DFT results

Q: What does DFT (r2SCAN) give for Cu3Pd2Sr (P6/mmm, #191)?
A: The elastic modulus c11 is 148 GPa, the elastic modulus c12 is 70.8 GPa, the elastic modulus c13 is 79.6 GPa, the elastic modulus c33 is 208 GPa and the elastic modulus c44 is 50.2 GPa.

Task: estimate the DFT (r2SCAN) result for V2CuSe4 (Pm, #6).
Answer: elastic modulus c46 0.4 GPa

Task: estimate the r²SCAN+rVV10 result for MnBa2Se3 (Cmcm, #63) (remark: elastically unstable).
Answer: elastic modulus c44 -2.3 GPa, elastic modulus c55 23.7 GPa and elastic modulus c66 26.2 GPa

Q: What does DFT (r2SCAN) give for Ag3Zn2Al (P4/mmm)?
A: The elastic modulus c11 is 120 GPa, the elastic modulus c12 is 107 GPa, the elastic modulus c13 is 104 GPa, the elastic modulus c33 is 121 GPa, the elastic modulus c44 is 67.0 GPa and the elastic modulus c66 is 70.3 GPa.

Q: What does DFT (r2SCAN) give for TlNaCs2F6 (Fm-3m, #225)?
A: The elastic modulus c11 is 68.3 GPa, the elastic modulus c12 is 25.0 GPa and the elastic modulus c44 is 20.7 GPa.

Q: What does DFT (r2SCAN) give for La2Zn3Ge (Pmm2)?
A: The elastic modulus c11 is 77.5 GPa, the elastic modulus c12 is 59.5 GPa, the elastic modulus c13 is 42.4 GPa, the elastic modulus c22 is 112 GPa, the elastic modulus c23 is 42.4 GPa and the elastic modulus c33 is 130 GPa.

Q: What does DFT (r2SCAN) give for CrRh2Al8 (Immm)?
A: The elastic modulus c44 is 113 GPa, the elastic modulus c55 is 111 GPa and the elastic modulus c66 is 85.4 GPa.

Q: What does r²SCAN+rVV10 give for Pt3CuO8 (R-3m, #166)?
A: The elastic modulus c11 is 320 GPa, the elastic modulus c12 is 105 GPa, the elastic modulus c13 is 34.0 GPa, the elastic modulus c33 is 57.8 GPa, the elastic modulus c44 is 15.5 GPa and the elastic modulus c14 is 4.2 GPa.

Task: estimate the DFT (r2SCAN) result for GaHfSc2C (P4/mmm, #123).
Answer: elastic modulus c11 268 GPa, elastic modulus c12 36.9 GPa, elastic modulus c13 45.4 GPa, elastic modulus c33 326 GPa, elastic modulus c44 90.6 GPa and elastic modulus c66 82.1 GPa

Task: estimate the DFT (r2SCAN) result for PtRhRuTi (Pmmm, #47).
Answer: elastic modulus c44 183 GPa, elastic modulus c55 192 GPa and elastic modulus c66 207 GPa

Q: What does DFT (r2SCAN) give for In2AgMg8 (P4/mmm, #123)?
A: The elastic modulus c11 is 81.7 GPa, the elastic modulus c12 is 20.2 GPa, the elastic modulus c13 is 34.6 GPa, the elastic modulus c33 is 64.4 GPa, the elastic modulus c44 is 27.0 GPa and the elastic modulus c66 is 19.4 GPa.

Q: What does r²SCAN+rVV10 give for Sr4SnTe5 (I4/mmm)?
A: The elastic modulus c11 is 68.9 GPa, the elastic modulus c12 is 36.2 GPa, the elastic modulus c13 is 9.9 GPa, the elastic modulus c33 is 93.1 GPa, the elastic modulus c44 is 14.3 GPa and the elastic modulus c66 is 43.0 GPa.

Q: What does DFT (r2SCAN) give for NaClO2F2 (Cmcm, #63)?
A: The elastic modulus c44 is 8.7 GPa, the elastic modulus c55 is 7.2 GPa and the elastic modulus c66 is 3.4 GPa.

Task: estimate the DFT (r2SCAN) result for Y6C3Te (P21/m, #11).
Answer: elastic modulus c11 134 GPa, elastic modulus c12 44.5 GPa, elastic modulus c13 44.0 GPa, elastic modulus c22 170 GPa, elastic modulus c23 42.6 GPa and elastic modulus c33 121 GPa

Task: estimate the r²SCAN+rVV10 result for GaNiBa (C2/m, #12).
Answer: elastic modulus c46 2.8 GPa

Q: What does DFT (r2SCAN) give for Cu2MgP2O8 (P1, #1)?
A: The elastic modulus c11 is 183 GPa, the elastic modulus c12 is 67.0 GPa, the elastic modulus c13 is 64.9 GPa, the elastic modulus c22 is 134 GPa, the elastic modulus c23 is 59.2 GPa and the elastic modulus c33 is 189 GPa.

Q: What does r²SCAN+rVV10 give for Al2Y5Sb2 (Cmce, #64)?
A: The elastic modulus c11 is 124 GPa, the elastic modulus c12 is 37.4 GPa, the elastic modulus c13 is 35.4 GPa, the elastic modulus c22 is 129 GPa, the elastic modulus c23 is 34.2 GPa and the elastic modulus c33 is 127 GPa.

Q: What does DFT (r2SCAN) give for ordered ScMg0.5Zn1.5 (P-3m1, #164)?
A: The elastic modulus c11 is 154 GPa, the elastic modulus c12 is 43.2 GPa, the elastic modulus c13 is 29.6 GPa, the elastic modulus c33 is 167 GPa, the elastic modulus c44 is 40.9 GPa and the elastic modulus c14 is 21.2 GPa.

Task: estimate the DFT (r2SCAN) result for ZnAgSr2F8 (P-1, #2).
Answer: elastic modulus c24 -13.0 GPa, elastic modulus c25 4.0 GPa, elastic modulus c26 -8.8 GPa, elastic modulus c34 -10.3 GPa, elastic modulus c35 1.5 GPa and elastic modulus c36 -5.1 GPa

Task: estimate the DFT (r2SCAN) result for Rh2FeHf3 (P4/mmm, #123).
Answer: elastic modulus c11 234 GPa, elastic modulus c12 159 GPa, elastic modulus c13 128 GPa, elastic modulus c33 255 GPa, elastic modulus c44 58.2 GPa and elastic modulus c66 63.0 GPa

Task: estimate the DFT (r2SCAN) result for AuPtMg3 (Fmmm, #69) (remark: elastically unstable).
Answer: elastic modulus c44 29.0 GPa, elastic modulus c55 -28.2 GPa and elastic modulus c66 7.4 GPa

Task: estimate the DFT (r2SCAN) result for ordered SrCu2Ge1.5Si0.5 (P-4m2, #115).
Answer: elastic modulus c11 139 GPa, elastic modulus c12 42.5 GPa, elastic modulus c13 60.4 GPa, elastic modulus c33 133 GPa, elastic modulus c44 46.3 GPa and elastic modulus c66 36.4 GPa

Task: estimate the r²SCAN+rVV10 result for C4H2KN3O (P21/c, #14).
Answer: elastic modulus c11 50.6 GPa, elastic modulus c12 13.6 GPa, elastic modulus c13 18.7 GPa, elastic modulus c22 24.4 GPa, elastic modulus c23 16.5 GPa and elastic modulus c33 31.1 GPa

Task: estimate the DFT (r2SCAN) result for W2GaLiO8 (P2/c, #13).
Answer: elastic modulus c46 -0.1 GPa